Computed values

Crystal & Space group & Case & Method & Remark & Result \\
\hline
monoclinic Fe3CoS2Se2 & Pm & -3% uniaxial deformation along [100] & PBEsol & - & cell length a 4.965 Å; cell length b 3.318 Å; c 6.336 Å; ρ 7.232 g/cm^3; mean nearest-neighbour distance 2.194 Å; minimum distance from Co to its nearest neighbors 2.194 Å \\
Fe2PtPd3Ni2 & Amm2 & - & vdW-DF2 & - & net magnetization 1.1 Bohr magnetons per atom \\
HfZr4C2N3 & R-3m & +3.6% uniaxial strain along [0001], other dimensions held & PBE & - & density of electronic states g(E) within roughly 0.2 eV on either side of the Fermi level 0.268 states/eV per atom; total energy per atom referenced to zero strain 20.68 meV atom⁻¹; uniaxial stress σ (positive in tension) 14.47 GPa \\
monoclinic In8Se7S & Pm & - & LDA & doubtful: the gap is so narrow that the bands may be inverted & harmonic average of the effective mass of holes over crystal directions 0.090 m0 \\